Simulation summary

According to r2SCAN meta-GGA, tetragonal ScNi2InN (P4/mmm) has an elastic constant C33 of 354.0 GPa, an elastic constant C44 of 36.46 GPa, a Poisson's ratio (Hill average) of 0.329, a longitudinal speed of sound in a polycrystal of 5.568 km/s, a transverse speed of sound in a polycrystal of 2.812 km/s and an elastic Debye temperature of 393.2 K. According to GGA-PBEsol, Sc4PtNi2Sn (R-3m) (on the lattice of Sc4PtNi2Ga) has an elastic constant C33 of 218.9 GPa, an elastic constant C44 of 35.14 GPa, a Poisson's ratio (Hill average) of 0.373, a longitudinal speed of sound in a polycrystal of 5.030 km/s, a transverse speed of sound in a polycrystal of 2.264 km/s and an elastic Debye temperature of 298.2 K.